Calculated properties

amorphous phase of In-Ga-Zn-O with 1:4:1 cation stoichiometry, O atom (bonded to 2 In and 2 Ga; 3.02 Å from the defect) at an O vacancy holding one H (charge +1; as H on metal; the missing O was bonded to 1 In, 2 Ga and 1 Zn; nearest metals Ga at 1.8 Å, In at 2.3 Å, Ga at 2.8 Å, Zn at 2.9 Å and Zn at 3.2 Å) | LAK on r2SCAN geometries (remark: such values missed their lab check; a learned potential made the glass; the sign means little, as η is near 1) | quadrupole coupling C_Q of ¹⁷O 1.55 MHz
amorphous gallium-zinc oxide (1:1 Ga:Zn), O atom (bonded to 1 Ga and 2 Zn; 2.90 Å from the defect) at an O vacancy (charge 0; the missing O was bonded to 1 Ga and 2 Zn; nearest metals Ga at 1.5 Å, Zn at 1.8 Å, Zn at 2.1 Å, Ga at 2.8 Å and Ga at 3.3 Å) | HSE06 on r2SCAN geometries (remark: such values missed their lab check; a learned potential made the glass; the sign means little, as η is near 1) | quadrupole coupling C_Q of ¹⁷O 5.39 MHz